{"formula": "tetragonal PbTiO3", "sg": "P4mm", "case": "Bi on Ti's site", "xc": "r²SCAN", "Bader charge of the Bi atom (defect charge +1) [e]": 2.62, "Bader charge of the Bi atom (defect charge -1) [e]": 1.96}
{"formula": "wurtzite cadmium sulfide", "case": "point defect Bi_{S}", "xc": "r2SCAN+rVV10", "Bader charge of the Bi atom (defect charge +3) [e]": 0.70, "Bader charge of the Bi atom (defect charge +1) [e]": -0.12, "Bader charge of the Bi atom (defect charge 0) [e]": -0.35, "Bader charge of the Bi atom (defect charge -1) [e]": -0.56}
{"formula": "2H-MoSe2", "sg": "P63/mmc", "case": "Bi on Mo's site", "xc": "r2SCAN+rVV10", "Bader charge of the Bi atom (defect charge +1) [e]": 1.10, "Bader charge of the Bi atom (defect charge -2) [e]": 1.04}